Relaxed structures from a DFT study of Mg on In's site next to Mo on In's site in In2O3 (Ia-3)

They can include metastable forms and reference structures, such as a clean host or a free molecule. Learned potentials proposed many of the starting structures, and made any amorphous part.

A periodic cell (In62MgMoO96, charge +2), relaxed in HSE06:
160
Lattice="-10.1395 0 10.1395 -10.1395 0 -10.1395 0 -10.1395 -10.1395" pbc="T T T"
In -10.477 -10.082 -17.697
O -8.931 -9.013 -16.774
O -11.73 -8.918 -16.385
In -10.16 -7.593 -15.564
In -7.609 -9.794 -15.211
O -13.649 -8.934 -14.083
O -9.032 -8.574 -14.02
O -11.258 -6.64 -14.008
O -6.27 -9.011 -13.646
In -14.87 -10.136 -12.677
In -9.795 -10.138 -12.678
In -4.746 -10.108 -12.709
In -12.675 -7.599 -12.664
In -7.623 -7.593 -12.688
In -10.476 -5.083 -12.687
O -11.323 -9.024 -11.701
O -8.943 -6.186 -11.697
O -6.168 -6.64 -11.359
O -14.09 -8.576 -11.33
O -3.897 -8.63 -11.275
O -11.262 -3.487 -11.338
O -8.547 -8.944 -11.241
O -11.702 -6.246 -11.247
In -10.139 -7.608 -10.476
In -12.677 -9.803 -10.141
Mo -2.519 -9.837 -10.112
In -7.597 -5.419 -10.143
In -12.673 -4.714 -10.139
In -15.214 -7.609 -9.803
In -5.052 -7.536 -9.824
In -10.083 -2.588 -9.826
O -11.847 -1.077 -9.196
O -16.803 -8.944 -9.037
O -6.496 -8.95 -9.026
O -1.194 -8.666 -9.031
O -3.474 -6.36 -9
O -13.648 -6.243 -9.025
O -8.561 -3.888 -9.017
O -11.261 -8.573 -8.943
O -9.011 -6.644 -8.939
O -14.084 -3.482 -8.939
O -3.675 -9.289 -8.847
O -14.028 -9.022 -8.573
O -16.406 -6.186 -8.581
O -6.259 -6.184 -8.58
O -11.325 -3.874 -8.578
O -9.051 -1.124 -8.591
In -10.481 -10.138 -7.608
In -17.731 -7.591 -7.589
In -12.678 -7.603 -7.614
In -7.583 -7.599 -7.6
In -14.879 -5.078 -7.598
In -9.791 -5.069 -7.6
In -4.7 -5.114 -7.576
In -12.699 -2.562 -7.563
In -7.605 -2.539 -7.592
Mg -2.456 -7.503 -7.549
O -14.019 -1.083 -6.675
O -8.928 -9.021 -6.639
O -11.337 -6.167 -6.643
O -1.186 -6.189 -6.648
O -16.406 -3.952 -6.638
O -6.259 -3.966 -6.631
O -16.319 -8.578 -6.266
O -6.159 -8.595 -6.284
O -3.924 -6.675 -6.279
O -14.09 -6.632 -6.264
O -9.033 -3.497 -6.269
O -11.272 -1.553 -6.332
O -11.704 -8.934 -6.184
O -18.704 -6.265 -6.18
O -8.573 -6.267 -6.182
O -13.66 -3.872 -6.174
O -3.499 -3.873 -6.169
O -6.641 -1.196 -6.185
In -10.14 -7.603 -5.421
In -15.221 -2.532 -5.404
In -5.064 -2.541 -5.409
In -7.606 -9.794 -5.067
In -12.672 -5.413 -5.075
In -2.527 -5.442 -5.096
In -17.749 -4.728 -5.071
In -7.598 -4.725 -5.073
In -12.674 -0.295 -5.086
In -15.227 -7.584 -4.741
In -5.052 -7.592 -4.741
In -10.143 -2.529 -4.739
O -16.777 -6.259 -3.955
O -6.636 -6.266 -3.96
O -11.701 -3.879 -3.968
O -1.555 -3.877 -3.967
O -8.567 -1.195 -3.953
O -13.637 -8.93 -3.927
O -9.063 -8.588 -3.856
O -11.265 -6.659 -3.86
O -16.323 -3.503 -3.875
O -6.174 -3.493 -3.867
O -14.085 -1.552 -3.9
O -3.941 -1.546 -3.816
O -6.282 -9.016 -3.509
O -14.028 -6.174 -3.509
O -3.868 -6.162 -3.485
O -19.082 -3.953 -3.499
O -8.941 -3.957 -3.513
O -11.329 -1.115 -3.538
In -2.511 -2.562 -2.573
In -12.723 -7.56 -2.543
In -7.62 -7.598 -2.545
In -15.558 -5.052 -2.539
In -10.476 -5.068 -2.543
In -5.414 -5.07 -2.541
In -17.726 -2.54 -2.541
In -12.677 -2.54 -2.543
In -7.601 -2.537 -2.545
O -8.957 -6.192 -1.554
O -14.006 -3.971 -1.557
O -3.886 -3.865 -1.554
O -16.412 -1.102 -1.559
O -6.169 -1.131 -1.539
O -11.552 -9.21 -1.358
O -6.202 -6.642 -1.198
O -11.258 -3.536 -1.199
O -19.15 -1.577 -1.198
O -8.992 -1.565 -1.197
O -8.697 -8.954 -1.119
O -11.704 -6.331 -1.116
O -16.774 -3.874 -1.11
O -6.648 -3.889 -1.12
O -13.647 -1.204 -1.122
O -3.339 -1.041 -0.979
In -10.137 -7.571 -0.29
In -5.125 -2.586 -0.309
In -15.208 -2.54 -0.33
In -7.615 -5.419 0.007
In -12.688 -4.764 0.022
In -17.763 -0.338 0.002
In -7.59 -0.335 0.002
In -10.144 -2.54 0.332
O -8.587 -3.884 1.115
O -11.707 -1.2 1.12
O -9.038 -6.646 1.221
O -14.106 -3.536 1.206
O -16.362 -1.564 1.197
O -6.208 -1.582 1.2
O -11.345 -3.957 1.556
O -8.939 -1.103 1.557
In -12.678 -2.544 2.539
In -7.633 -2.549 2.54
In -15.559 -0.003 2.534
In -9.816 -5.068 2.552
In -5.454 -0.048 2.552
O -14.021 -1.115 3.531
O -9.031 -3.506 3.877
O -11.258 -1.556 3.89
O -6.651 -1.21 3.963
In -12.669 -0.328 5.066
In -10.134 -2.54 5.406
O -8.571 -1.203 6.18
O -11.337 -1.083 6.665
In -9.773 -0.042 7.595

A periodic cell (In62MgMoO96, charge +1, net moment 1 μB), relaxed in HSE06:
160
Lattice="-10.1395 0 10.1395 -10.1395 0 -10.1395 0 -10.1395 -10.1395" pbc="T T T"
In -10.5 -10.083 -17.732
O -8.939 -9.018 -16.78
O -11.732 -8.918 -16.368
In -10.164 -7.603 -15.568
In -7.609 -9.796 -15.212
O -13.65 -8.939 -14.078
O -9.029 -8.576 -14.021
O -11.256 -6.641 -14.005
O -6.261 -9.017 -13.642
In -14.87 -10.138 -12.676
In -4.725 -10.117 -12.686
In -12.677 -7.598 -12.666
In -7.617 -7.598 -12.687
In -10.484 -5.074 -12.682
O -11.326 -9.022 -11.702
O -8.947 -6.186 -11.701
O -6.181 -6.633 -11.353
O -14.092 -8.575 -11.328
O -3.903 -8.577 -11.295
O -11.26 -3.483 -11.332
O -8.555 -8.944 -11.244
O -11.705 -6.247 -11.246
In -10.14 -7.605 -10.48
In -12.676 -9.801 -10.14
Mo -2.54 -9.822 -10.104
In -7.604 -5.414 -10.142
In -12.672 -4.708 -10.139
In -15.212 -7.605 -9.799
In -5.051 -7.546 -9.825
In -10.112 -2.548 -9.804
O -11.765 -1.08 -9.116
O -16.792 -8.944 -9.034
O -6.524 -8.945 -9.028
O -1.212 -8.596 -8.993
O -3.48 -6.356 -8.995
O -13.644 -6.243 -9.025
O -8.57 -3.883 -9.02
O -11.259 -8.573 -8.944
O -9.016 -6.644 -8.94
O -14.084 -3.475 -8.945
O -3.741 -9.337 -8.844
O -14.022 -9.019 -8.571
O -16.401 -6.184 -8.578
O -6.262 -6.186 -8.58
O -11.327 -3.892 -8.572
O -8.999 -1.121 -8.577
In -17.734 -7.596 -7.591
In -12.676 -7.601 -7.611
In -7.586 -7.603 -7.603
Mg -2.434 -7.507 -7.567
In -14.87 -5.067 -7.603
In -9.792 -5.067 -7.602
In -4.697 -5.122 -7.577
In -12.687 -2.531 -7.587
In -7.603 -2.539 -7.597
O -14.024 -1.087 -6.656
O -8.931 -9.024 -6.636
O -11.334 -6.173 -6.639
O -1.182 -6.182 -6.642
O -16.403 -3.952 -6.638
O -6.257 -3.969 -6.634
O -16.318 -8.579 -6.264
O -6.162 -8.597 -6.284
O -3.919 -6.679 -6.278
O -14.091 -6.631 -6.265
O -9.028 -3.502 -6.265
O -11.267 -1.555 -6.305
O -11.703 -8.939 -6.188
O -18.702 -6.267 -6.178
O -8.572 -6.27 -6.183
O -13.649 -3.867 -6.185
O -3.498 -3.878 -6.174
O -6.636 -1.198 -6.184
In -10.14 -7.607 -5.418
In -15.213 -2.533 -5.407
In -5.064 -2.545 -5.412
In -7.609 -9.799 -5.063
In -12.674 -5.412 -5.074
In -2.525 -5.442 -5.093
In -17.747 -4.728 -5.071
In -7.598 -4.728 -5.072
In -12.668 -0.3 -5.083
In -15.218 -7.594 -4.734
In -5.051 -7.596 -4.743
In -10.144 -2.53 -4.738
O -16.774 -6.261 -3.956
O -6.638 -6.27 -3.958
O -11.702 -3.882 -3.963
O -1.563 -3.877 -3.958
O -8.569 -1.197 -3.954
O -13.632 -8.934 -3.938
O -9.063 -8.59 -3.854
O -11.264 -6.66 -3.862
O -16.324 -3.502 -3.876
O -6.179 -3.5 -3.87
O -14.085 -1.557 -3.891
O -3.947 -1.555 -3.846
O -6.28 -9.018 -3.509
O -14.022 -6.176 -3.509
O -3.872 -6.169 -3.489
O -19.082 -3.954 -3.499
O -8.943 -3.958 -3.509
O -11.331 -1.117 -3.523
In -2.521 -2.537 -2.554
In -12.708 -7.578 -2.535
In -7.622 -7.603 -2.538
In -15.557 -5.058 -2.54
In -10.477 -5.073 -2.539
In -5.414 -5.07 -2.537
In -17.734 -2.537 -2.537
In -12.676 -2.541 -2.539
In -7.603 -2.539 -2.54
In -9.795 0 -2.539
O -8.958 -6.196 -1.552
O -14.009 -3.971 -1.558
O -3.883 -3.889 -1.56
O -16.41 -1.104 -1.559
O -6.211 -1.126 -1.553
O -11.507 -9.226 -1.383
O -6.199 -6.643 -1.197
O -11.261 -3.535 -1.196
O -19.155 -1.574 -1.193
O -9.009 -1.567 -1.197
O -8.674 -8.95 -1.11
O -11.701 -6.318 -1.121
O -16.774 -3.872 -1.112
O -6.639 -3.884 -1.115
O -13.646 -1.203 -1.118
O -3.412 -1.068 -1.052
In -10.154 -7.589 -0.284
In -15.206 -2.543 -0.332
In -5.092 -2.548 -0.332
In -7.611 -5.417 0.004
In -12.688 -4.772 0.021
In -17.759 -0.34 0.006
In -7.594 -0.339 -0.002
In -10.146 -2.543 0.334
O -8.586 -3.882 1.115
O -11.708 -1.2 1.116
O -9.028 -6.642 1.215
O -14.102 -3.541 1.202
O -16.341 -1.566 1.196
O -6.206 -1.581 1.195
O -11.342 -3.961 1.555
O -8.941 -1.105 1.558
In -12.678 -2.548 2.534
In -7.626 -2.549 2.537
In -15.556 -0.003 2.534
In -10.482 -0.002 2.532
In -5.448 -0.046 2.543
In -9.81 -5.072 2.55
O -14.017 -1.119 3.513
O -9.028 -3.505 3.878
O -11.257 -1.563 3.88
O -6.651 -1.21 3.962
In -12.674 -0.337 5.061
In -10.139 -2.541 5.41
O -8.576 -1.201 6.188
O -11.335 -1.095 6.644
In -9.797 -0.034 7.614

A periodic cell (In62MgMoO96, charge +2), relaxed in DD-r2SCAN (23.2% exact exchange):
160
Lattice="-10.079 0 10.079 -10.079 0 -10.079 0 -10.079 -10.079" pbc="T T T"
In -10.413 -10.031 -17.589
O -8.876 -8.964 -16.675
O -11.661 -8.867 -16.289
In -10.1 -7.55 -15.472
In -7.563 -9.737 -15.119
O -13.566 -8.879 -14.001
O -8.98 -8.524 -13.935
O -11.186 -6.602 -13.921
O -6.232 -8.961 -13.561
In -14.781 -10.076 -12.6
In -4.716 -10.053 -12.631
In -12.598 -7.554 -12.588
In -7.576 -7.548 -12.612
In -10.413 -5.053 -12.61
O -11.257 -8.973 -11.63
O -8.886 -6.146 -11.627
O -14.009 -8.525 -11.263
O -6.124 -6.605 -11.292
O -11.192 -3.467 -11.271
O -8.495 -8.888 -11.171
O -3.868 -8.586 -11.199
O -11.631 -6.212 -11.176
In -10.077 -7.563 -10.412
In -12.6 -9.745 -10.078
In -7.551 -5.386 -10.081
In -12.597 -4.688 -10.077
Mo -2.504 -9.768 -10.047
In -5.023 -7.493 -9.759
In -10.026 -2.57 -9.767
In -15.122 -7.564 -9.743
O -11.777 -1.078 -9.132
O -16.702 -8.888 -8.984
O -6.462 -8.894 -8.974
O -1.188 -8.624 -8.985
O -13.566 -6.209 -8.972
O -8.509 -3.862 -8.966
O -11.19 -8.522 -8.886
O -8.96 -6.605 -8.883
O -3.45 -6.325 -8.947
O -14.001 -3.462 -8.882
O -3.66 -9.229 -8.778
O -13.941 -8.972 -8.52
O -16.31 -6.146 -8.528
O -6.223 -6.143 -8.527
O -11.258 -3.856 -8.526
O -8.991 -1.116 -8.539
In -12.602 -7.558 -7.567
In -7.538 -7.554 -7.554
In -14.79 -5.047 -7.552
In -9.732 -5.039 -7.555
In -17.625 -7.547 -7.543
Mg -2.451 -7.461 -7.498
In -4.671 -5.083 -7.529
In -12.621 -2.546 -7.519
In -7.559 -2.525 -7.547
O -8.873 -8.97 -6.598
O -1.182 -6.153 -6.609
O -11.271 -6.128 -6.604
O -16.309 -3.931 -6.598
O -6.222 -3.945 -6.591
O -13.931 -1.076 -6.632
O -11.2 -1.548 -6.29
O -16.218 -8.528 -6.228
O -6.12 -8.542 -6.247
O -14.008 -6.594 -6.227
O -3.904 -6.636 -6.241
O -8.98 -3.476 -6.232
O -11.635 -8.878 -6.142
O -18.592 -6.23 -6.14
O -8.52 -6.232 -6.141
O -13.578 -3.848 -6.133
O -3.476 -3.848 -6.128
O -6.601 -1.192 -6.145
In -10.078 -7.557 -5.388
In -15.128 -2.517 -5.37
In -5.034 -2.527 -5.375
In -2.51 -5.409 -5.064
In -12.598 -0.295 -5.053
In -7.56 -9.737 -5.035
In -12.596 -5.38 -5.044
In -17.642 -4.7 -5.04
In -7.551 -4.698 -5.041
In -15.134 -7.541 -4.711
In -5.022 -7.547 -4.71
In -10.081 -2.515 -4.709
O -13.555 -8.878 -3.901
O -16.676 -6.223 -3.933
O -6.595 -6.231 -3.937
O -11.631 -3.854 -3.945
O -1.545 -3.854 -3.944
O -14.003 -1.544 -3.871
O -8.514 -1.19 -3.93
O -9.011 -8.535 -3.829
O -11.192 -6.618 -3.835
O -16.222 -3.481 -3.849
O -6.134 -3.473 -3.841
O -3.921 -1.54 -3.793
O -6.245 -8.966 -3.485
O -13.94 -6.138 -3.485
O -3.842 -6.123 -3.463
O -18.965 -3.932 -3.476
O -8.884 -3.935 -3.49
O -11.263 -1.106 -3.514
In -2.496 -2.545 -2.555
In -7.572 -7.554 -2.528
In -12.639 -7.519 -2.53
In -15.463 -5.023 -2.523
In -10.412 -5.037 -2.527
In -5.379 -5.04 -2.522
In -17.621 -2.524 -2.524
In -12.6 -2.525 -2.525
In -7.554 -2.522 -2.527
In -9.736 0.001 -2.522
O -8.9 -6.151 -1.545
O -13.919 -3.951 -1.547
O -3.861 -3.847 -1.543
O -16.316 -1.094 -1.549
O -6.135 -1.121 -1.528
O -11.475 -9.153 -1.36
O -6.161 -6.603 -1.191
O -11.186 -3.515 -1.192
O -19.041 -1.566 -1.193
O -8.941 -1.556 -1.19
O -8.64 -8.898 -1.108
O -11.634 -6.295 -1.107
O -16.673 -3.85 -1.1
O -6.607 -3.862 -1.107
O -13.565 -1.2 -1.11
O -3.318 -1.043 -0.972
In -10.073 -7.524 -0.295
In -5.088 -2.566 -0.305
In -15.117 -2.526 -0.326
In -7.567 -5.385 0.008
In -12.61 -4.737 0.023
In -17.656 -0.335 0.003
In -7.544 -0.332 0.005
In -10.083 -2.525 0.332
O -8.534 -3.859 1.107
O -11.636 -1.195 1.111
O -8.989 -6.61 1.217
O -14.023 -3.516 1.202
O -16.26 -1.556 1.191
O -6.164 -1.571 1.198
O -11.278 -3.937 1.548
O -8.882 -1.094 1.55
In -9.758 -5.038 2.538
In -12.601 -2.529 2.525
In -7.585 -2.533 2.527
In -15.464 -0.004 2.519
In -10.418 0.001 2.518
In -5.416 -0.044 2.538
O -13.934 -1.106 3.509
O -8.979 -3.485 3.853
O -11.188 -1.548 3.865
O -6.609 -1.203 3.943
In -12.593 -0.328 5.036
In -10.073 -2.525 5.375
O -8.521 -1.197 6.143
O -11.273 -1.076 6.625
In -9.719 -0.038 7.551

A periodic cell (In62MgMoO96, charge +1, net moment 1 μB), relaxed in DD-r2SCAN (23.2% exact exchange):
160
Lattice="-10.079 0 10.079 -10.079 0 -10.079 0 -10.079 -10.079" pbc="T T T"
In -10.434 -10.025 -17.623
O -8.882 -8.967 -16.68
O -11.662 -8.864 -16.268
In -10.103 -7.557 -15.475
In -7.563 -9.738 -15.12
O -13.568 -8.884 -13.996
O -8.978 -8.524 -13.935
O -11.185 -6.602 -13.918
O -6.227 -8.965 -13.559
In -14.781 -10.077 -12.599
In -4.7 -10.058 -12.61
In -12.6 -7.553 -12.59
In -7.572 -7.551 -12.611
In -10.42 -5.043 -12.605
O -11.261 -8.971 -11.631
O -8.891 -6.145 -11.63
O -14.01 -8.523 -11.261
O -6.14 -6.595 -11.286
O -11.191 -3.461 -11.266
O -8.504 -8.887 -11.174
O -3.883 -8.528 -11.228
O -11.635 -6.212 -11.175
In -10.079 -7.559 -10.416
In -12.6 -9.742 -10.078
In -7.557 -5.381 -10.081
In -12.596 -4.681 -10.077
Mo -2.526 -9.761 -10.039
In -5.021 -7.503 -9.762
In -15.12 -7.559 -9.739
In -10.052 -2.533 -9.745
O -11.693 -1.081 -9.057
O -16.691 -8.887 -8.981
O -6.491 -8.889 -8.976
O -13.562 -6.208 -8.973
O -8.518 -3.857 -8.969
O -11.188 -8.521 -8.887
O -1.2 -8.547 -8.938
O -8.965 -6.604 -8.884
O -3.457 -6.32 -8.944
O -14.001 -3.454 -8.888
O -3.725 -9.272 -8.779
O -13.936 -8.968 -8.519
O -16.305 -6.143 -8.525
O -6.226 -6.145 -8.528
O -11.261 -3.873 -8.52
O -8.942 -1.111 -8.524
In -12.6 -7.555 -7.564
In -7.542 -7.557 -7.557
In -14.781 -5.036 -7.557
In -9.734 -5.037 -7.556
In -7.557 -2.524 -7.551
In -17.627 -7.55 -7.545
Mg -2.426 -7.466 -7.52
In -4.669 -5.091 -7.531
In -12.61 -2.516 -7.539
O -8.876 -8.973 -6.596
O -11.268 -6.133 -6.599
O -1.178 -6.145 -6.603
O -16.307 -3.93 -6.597
O -6.221 -3.948 -6.595
O -13.936 -1.079 -6.614
O -11.194 -1.547 -6.267
O -16.217 -8.527 -6.228
O -6.124 -8.544 -6.246
O -14.009 -6.592 -6.229
O -3.899 -6.64 -6.242
O -8.975 -3.481 -6.229
O -11.634 -8.884 -6.147
O -18.59 -6.231 -6.137
O -8.52 -6.235 -6.143
O -3.476 -3.853 -6.133
O -13.567 -3.843 -6.143
O -6.597 -1.192 -6.143
In -10.079 -7.561 -5.385
In -15.121 -2.517 -5.373
In -5.034 -2.53 -5.379
In -2.509 -5.41 -5.062
In -12.592 -0.299 -5.05
In -7.563 -9.741 -5.031
In -12.598 -5.379 -5.043
In -17.641 -4.699 -5.039
In -7.552 -4.7 -5.041
In -5.022 -7.551 -4.713
In -15.126 -7.548 -4.706
In -10.082 -2.515 -4.708
O -13.55 -8.88 -3.916
O -16.674 -6.225 -3.934
O -6.598 -6.235 -3.935
O -11.631 -3.857 -3.941
O -1.554 -3.852 -3.937
O -14.003 -1.549 -3.863
O -8.517 -1.191 -3.932
O -9.011 -8.537 -3.827
O -11.193 -6.62 -3.837
O -16.223 -3.48 -3.849
O -6.139 -3.479 -3.844
O -3.928 -1.546 -3.821
O -6.244 -8.968 -3.485
O -13.935 -6.138 -3.486
O -3.846 -6.13 -3.467
O -18.967 -3.932 -3.476
O -8.887 -3.937 -3.486
O -11.265 -1.107 -3.499
In -7.575 -7.558 -2.521
In -12.628 -7.536 -2.52
In -15.463 -5.028 -2.524
In -10.414 -5.043 -2.523
In -5.381 -5.04 -2.52
In -17.628 -2.521 -2.521
In -12.599 -2.526 -2.521
In -7.557 -2.523 -2.523
In -2.508 -2.523 -2.538
In -9.737 0.001 -2.522
O -8.902 -6.155 -1.542
O -13.922 -3.951 -1.548
O -3.858 -3.87 -1.55
O -16.314 -1.095 -1.549
O -6.178 -1.115 -1.542
O -11.434 -9.169 -1.38
O -6.158 -6.603 -1.19
O -11.19 -3.513 -1.189
O -19.045 -1.564 -1.187
O -8.958 -1.557 -1.19
O -8.619 -8.894 -1.1
O -11.631 -6.282 -1.111
O -6.6 -3.857 -1.104
O -16.674 -3.847 -1.102
O -13.564 -1.198 -1.107
O -3.395 -1.069 -1.044
In -10.092 -7.542 -0.284
In -15.115 -2.528 -0.328
In -5.06 -2.531 -0.328
In -7.565 -5.383 0.006
In -12.611 -4.745 0.022
In -17.652 -0.337 0.007
In -7.549 -0.335 0
In -10.085 -2.527 0.333
O -8.533 -3.856 1.107
O -11.638 -1.194 1.108
O -8.976 -6.604 1.211
O -14.02 -3.52 1.198
O -16.24 -1.557 1.191
O -6.163 -1.57 1.192
O -11.276 -3.939 1.548
O -8.885 -1.096 1.551
In -9.752 -5.041 2.536
In -12.602 -2.533 2.52
In -7.579 -2.532 2.523
In -15.462 -0.003 2.519
In -10.419 -0.001 2.518
In -5.413 -0.042 2.53
O -13.931 -1.11 3.492
O -8.977 -3.483 3.854
O -11.187 -1.554 3.855
O -6.611 -1.203 3.942
In -12.599 -0.335 5.031
In -10.079 -2.526 5.378
O -8.526 -1.194 6.15
O -11.272 -1.086 6.605
In -9.74 -0.031 7.569

A periodic cell (In62MgMoO96, charge +2), relaxed in r2SCAN:
160
Lattice="-10.1569 0 10.1569 -10.1569 0 -10.1569 0 -10.1569 -10.1569" pbc="T T T"
In -10.496 -10.108 -17.725
O -8.947 -9.032 -16.805
O -11.758 -8.936 -16.422
In -10.179 -7.61 -15.594
In -7.621 -9.812 -15.235
O -13.669 -8.949 -14.108
O -9.048 -8.588 -14.045
O -11.274 -6.655 -14.033
O -6.278 -9.029 -13.665
In -14.894 -10.154 -12.698
In -4.75 -10.13 -12.726
In -12.696 -7.613 -12.686
In -7.635 -7.607 -12.709
In -10.495 -5.091 -12.709
O -11.344 -9.041 -11.722
O -8.957 -6.195 -11.718
O -6.174 -6.656 -11.378
O -11.281 -3.492 -11.357
O -8.561 -8.958 -11.259
O -14.116 -8.589 -11.35
O -3.898 -8.647 -11.283
O -11.722 -6.259 -11.265
In -10.155 -7.621 -10.494
In -12.698 -9.82 -10.157
In -7.61 -5.428 -10.16
In -12.694 -4.724 -10.155
Mo -2.524 -9.838 -10.121
In -15.239 -7.622 -9.818
In -5.06 -7.549 -9.832
In -10.106 -2.589 -9.841
O -11.867 -1.085 -9.193
O -16.832 -8.958 -9.051
O -1.202 -8.676 -9.051
O -6.515 -8.962 -9.044
O -11.278 -8.587 -8.956
O -9.027 -6.656 -8.954
O -3.472 -6.372 -9.011
O -13.67 -6.256 -9.04
O -8.575 -3.892 -9.033
O -14.107 -3.488 -8.952
O -3.693 -9.292 -8.832
O -14.05 -9.04 -8.585
O -16.434 -6.196 -8.592
O -6.269 -6.192 -8.592
O -11.344 -3.886 -8.59
O -9.063 -1.124 -8.604
In -17.761 -7.605 -7.601
In -12.699 -7.617 -7.625
In -7.596 -7.614 -7.613
Mg -2.471 -7.527 -7.565
In -14.903 -5.086 -7.61
In -9.807 -5.078 -7.613
In -4.705 -5.124 -7.586
In -12.717 -2.565 -7.578
In -7.618 -2.545 -7.605
O -8.943 -9.038 -6.65
O -11.356 -6.177 -6.655
O -1.193 -6.209 -6.668
O -14.04 -1.087 -6.683
O -16.434 -3.96 -6.65
O -6.269 -3.974 -6.644
O -16.345 -8.593 -6.275
O -6.168 -8.607 -6.294
O -3.928 -6.696 -6.293
O -14.114 -6.647 -6.273
O -9.047 -3.503 -6.278
O -11.287 -1.561 -6.335
O -11.726 -8.949 -6.191
O -18.736 -6.277 -6.188
O -8.584 -6.279 -6.191
O -13.681 -3.88 -6.182
O -3.502 -3.881 -6.177
O -6.654 -1.199 -6.194
In -10.156 -7.616 -5.43
In -15.245 -2.536 -5.413
In -5.073 -2.547 -5.417
In -7.618 -9.813 -5.075
In -2.528 -5.454 -5.106
In -12.693 -5.423 -5.082
In -17.779 -4.736 -5.079
In -7.61 -4.734 -5.08
In -12.695 -0.299 -5.093
In -15.251 -7.599 -4.746
In -5.06 -7.605 -4.747
In -10.158 -2.535 -4.744
O -16.806 -6.27 -3.962
O -6.647 -6.277 -3.966
O -11.722 -3.886 -3.974
O -1.56 -3.885 -3.974
O -8.578 -1.198 -3.959
O -13.657 -8.948 -3.928
O -9.079 -8.6 -3.861
O -11.28 -6.671 -3.866
O -16.35 -3.507 -3.881
O -6.182 -3.499 -3.872
O -14.109 -1.557 -3.903
O -3.95 -1.553 -3.825
O -6.291 -9.033 -3.512
O -14.049 -6.188 -3.51
O -3.873 -6.173 -3.491
O -19.113 -3.96 -3.502
O -8.954 -3.964 -3.515
O -11.349 -1.116 -3.539
In -2.517 -2.563 -2.573
In -12.735 -7.578 -2.547
In -7.631 -7.612 -2.548
In -15.584 -5.062 -2.542
In -10.493 -5.076 -2.547
In -5.421 -5.079 -2.542
In -17.758 -2.543 -2.544
In -12.698 -2.544 -2.544
In -7.612 -2.542 -2.546
In -9.81 0.001 -2.541
O -8.97 -6.2 -1.558
O -14.029 -3.979 -1.56
O -3.891 -3.878 -1.557
O -16.441 -1.103 -1.561
O -6.182 -1.13 -1.542
O -11.558 -9.224 -1.374
O -6.21 -6.654 -1.199
O -11.276 -3.541 -1.199
O -19.187 -1.578 -1.2
O -9.008 -1.57 -1.198
O -8.704 -8.967 -1.117
O -11.724 -6.34 -1.117
O -16.804 -3.881 -1.111
O -6.658 -3.892 -1.117
O -13.669 -1.207 -1.12
O -3.345 -1.051 -0.982
In -10.151 -7.583 -0.297
In -5.124 -2.584 -0.309
In -15.234 -2.545 -0.33
In -7.625 -5.427 0.009
In -12.709 -4.773 0.024
In -17.793 -0.338 0.003
In -7.602 -0.335 0.004
In -10.16 -2.545 0.335
O -8.599 -3.891 1.118
O -11.728 -1.203 1.121
O -9.055 -6.661 1.225
O -14.131 -3.542 1.211
O -16.389 -1.569 1.199
O -6.212 -1.583 1.205
O -11.364 -3.966 1.562
O -8.952 -1.104 1.563
In -7.643 -2.552 2.546
In -12.699 -2.549 2.544
In -15.585 -0.004 2.539
In -10.499 0 2.538
In -9.834 -5.079 2.558
In -5.456 -0.042 2.555
O -14.044 -1.117 3.535
O -9.047 -3.511 3.884
O -11.276 -1.562 3.896
O -6.661 -1.211 3.971
In -12.691 -0.331 5.075
In -10.152 -2.545 5.418
O -8.586 -1.205 6.192
O -11.359 -1.086 6.677
In -9.795 -0.038 7.611
